A Cs substitutional on Rb (Cs_{Rb}) (17-fold site) in intermetallic Rb₄Au₇Sn₂ (R3̄m) (1 in 8) was studied in PBE, where its density of states within about 0.4 eV of the Fermi level equals 0.267 states/eV per atom.

Within HSE06@PBE, layered hexagonal AlN is found to have a calculated band gap of 4.52 eV. When AlN (phase not stated) is measured, the band gap is 6.2 eV (extrapolated to 0 K, Varshni fit).

Within rev-vdW-DF2, a 2D sheet of MnTiSe₃ (manganese titanium selenide) (R3m) (1 layer) (remark: not the ground state) is found to have an energy of formation of -0.67 eV per atom.

HgZnSeTe (P3m1) was studied in PBEsol, where its bulk modulus equals 51 GPa.

GeCSn₁₄ (F4̄3m) was studied in GFN1-xTB (tight binding), where its volume equals 29.7 Å³ per atom.

A 2D sheet of In₂AlSe₃ (indium aluminum selenide) was studied in PBEsol, where its ionization potential equals 5.96 eV.

Within PET-OMat-S (machine-learned potential), Fe₂CoNiB₂ (iron cobalt nickel boride) (Fmm2) is found to have a bulk modulus of 229 GPa.

Neutral Cu on the Tl site (Cu_{Tl}) in Cu₂TlTe₂ (copper thallium telluride) (I4/mmm) (25-atom cell, from the pure elements) was studied in PBEsol, where its defect formation energy equals 1.53 eV.

the Pb₃SSeTe(112̄0) surface (P3m1) (6.4 Å film) was studied in LDA, where its calculated smallest direct gap equals 0.723 eV.

Within rev-vdW-DF2, a 2D sheet of SnCdSSe (R3m) (2 layers) (remark: doubtful) is found to have an electron affinity of 4.49 eV.

A sheet of PtS2 (P-3m1) (3 layers) was studied in PBE, where its ionization potential equals 5.38 eV.

Neutral Ti on the P site (Ti_{P}) in RbTiPBr₂ (P6̄m2) (35-atom cell) was studied in LDA, where its density of states within about 0.4 eV of the Fermi level equals 0.467 states/eV per atom.

the rock salt ZrN(110) surface (Fm3̄m) (9.8 Å film) was studied in PBEsol, where its density of states within about 0.2 eV of the Fermi level equals 0.361 states/eV per atom.

KNaSb₂O₆ (R3) was studied in WC (remark: doubtful: it includes the strain energy of another functional's geometry), where its energy of mixing from NaSbO3 and KSbO3 in the R-3 structure equals 13.51 meV/atom.

the In₃AsSb₂(100) surface (I4̄m2) (9.0 Å film) was studied in r2SCAN, where its surface energy equals 0.46 J/m².

Within PBEsol, the bcc Fe(110) surface (Im3̄m) (11.9 Å film) is found to have a surface energy of 2.87 J/m². Measurements on Fe (δ, Im-3m) find a mean surface energy of 2.08 J/m² (polycrystal).

Within LDA, Sb substituting for Se (site 2 of 2) in MoSSe (P-6m2) (1 in 12) (remark: doubtful: it includes the strain energy of another functional's geometry) is found to have a substitution energy of 1.99 eV.

A (100)-oriented surface of Ga₂Al₃As₅ (gallium aluminum arsenide) (Imm2) (4.1 Å film) was studied in PBE (remark: doubtful: the k-points may have missed a band edge, or a crossing of bands), where its calculated band gap equals 1.82 eV.

SnSi₅Ge₆ (Pm) was studied in GFN1-xTB (tight binding), where its shear modulus (Hill average) equals 35.30 GPa and its Young's modulus (Hill average) equals 91.36 GPa.

Within WC, the fcc Co(111) surface (8.1 Å film) is found to have a density of states within about 0.2 eV of the Fermi level of 0.801 states/eV per atom, a spin polarisation near the Fermi level of -61.51 % and a largest spin moment on one atom of 1.741 μB.

V₃IrO₈ (vanadium iridium oxide) (P2/m) was studied in BLYP (remark: doubtful: it includes the strain energy of another functional's geometry), where its energy of formation equals -2.09 eV per atom.

the L12 LaSn₃(111) surface (5.5 Å film) was studied in PW91 (remark: doubtful), where its density of states within about 0.2 eV of the Fermi level equals 0.505 states/eV per atom.

SiGe3O8 (P-4m2) was studied in MACE-MPA-0 (machine-learned potential) (remark: doubtful: the cell and its end members may not have kept one structure), where its energy of mixing from SiO2 and GeO2 in the Fd-3m structure equals 3.893 meV/atom.

Within HSE06@PBE, Pb₂SnS₃ (lead tin sulfide) (P2₁/m) is found to have a calculated band gap of 0.55 eV.

Within PBEsol, a (100)-oriented surface of PtNiSi₂ (platinum nickel silicide) (Pmn2₁) (10.6 Å film) is found to have a density of states within about 0.2 eV of the Fermi level of 0.364 states/eV per atom.

The (11-20) surface of Al2PAs (R3m) (5.9 Å film) was studied in r2SCAN (remark: doubtful: it includes the strain energy of another functional's geometry), where its surface energy equals 0.99 J/m².

Within LDA, neutral Se on the S site (Se_{S}) (next to 3 Ti) in TiMoS₂Se₂ (P3m1) (24-atom cell, from the pure elements) (remark: doubtful: it includes the strain energy of another functional's geometry) is found to have a defect formation energy of 0.69 eV.

Within SevenNet-l3i5 (machine-learned potential), Te₃Se (Im3̄m) is found to have a volume of 29.8 Å³ per atom.

the WZ InAs(112̄0) surface (12.9 Å film) was studied in r2SCAN, where its electron affinity equals 4.13 eV. In the lab, InAs (F-43m) shows an electron affinity of 4.9 eV (300 K).

Within PBEsol, the GeSiO₄(010) surface (P2₁2₁2) (4.7 Å film) is found to have an ionization potential of 7.69 eV.

InGaAlN₃ (indium gallium aluminum nitride) (Cm) was studied in PBEsol (remark: without LO-TO splitting), where its top optical phonon equals 702 cm⁻¹.

the Sc₂BiO₄Br(101) surface (P4/mmm) (10.8 Å film) was studied in PBEsol, where its electron affinity equals 2.94 eV.